Calculated properties

Ni2PClBr2, sheet, +3% uniaxial strain in its plane, at right angles to a shortest lattice vector by GGA-PBEsol → net magnetization 0.18 μB/atom
HoAgTe2 in I41/amd by GGA-PBEsol → net magnetization 0.94 μB/atom
Ru3HgC in Pm-3m, -2% uniaxial strain along [110] by rev-vdW-DF2 (remark: doubtful) → net magnetization 0.00 μB/atom
MgCoVO4 in Pnma by PBE+U → net magnetization 0.00 μB/atom